When rhombohedral Na3LiPb (R3m) is calculated with r²SCAN+rVV10, the volume is 26.2 A^3/atom.
We ran r²SCAN on trigonal Na2TaN2 (P-3m1) and found that its volume is 15.2 A^3/atom.
When orthorhombic TlH2SCl (Pmma) is calculated with r²SCAN+rVV10, the volume is 22.9 A^3/atom.
We ran r²SCAN on monoclinic KSr3BiO6 (C2/c) and found that its volume is 16.5 A^3/atom.
When orthorhombic NiTa2Se5 is calculated with r²SCAN+rVV10, the volume is 22.1 A^3/atom.
We ran r²SCAN on TiWSi (I4mm) and found that its volume is 14.9 A^3/atom.
We ran r²SCAN on orthorhombic Cs4K2(O2)3 (Amm2) and found that its volume is 22.6 A^3/atom.
We ran GGA-PBEsol on orthorhombic OsPdAs4 (Fdd2) and found that its volume is 17.7 A^3/atom.